DFT results

Calculations on the reaction Si-O + HF → Si-F + H-O of one molecule with one Si-O bond in methylated silica glass (SiCOH) with three Si atoms for every two methyl groups (simulation cell Si27C18O45H54) (at one 1.61 Å bond picked as typical, with the attacked Si bonded to 4 O, and the leaving O to 2 Si at an angle of 145° to the bond) with transition-state theory on r2SCAN+rVV10 (remark: not checked against measurements; the glass is a bond-switching model; the highest of 2 saddles; no tunnelling or back reaction) yield a log₁₀(k0/s⁻¹) at 25 °C, with the zero-point term absorbed into the prefactor k0 of 12.4, a base-10 logarithm of the unimolecular rate constant in s⁻¹ for reaction of the pre-reactive complex at 400 °C of 1.7, a decadic logarithm of the rate in s⁻¹, normalised per bond, with the dissolved molecules in equilibrium with 1 bar of gas at 400 °C of -1.5, a log₁₀(k0/s⁻¹) at 400 °C, with the zero-point term absorbed into the prefactor k0 of 11.8, a base-10 logarithm of the unimolecular rate constant in s⁻¹ for reaction of the pre-reactive complex at 900 °C of 5.8 and a decadic logarithm of the rate in s⁻¹, normalised per bond, with the dissolved molecules in equilibrium with 1 bar of gas at 900 °C of 1.4.